Computed values

Al8IrRh2 [#1] | DFT-LDA | electronic density of states near the Fermi level (within about 0.4 eV) 0.339 states/eV per atom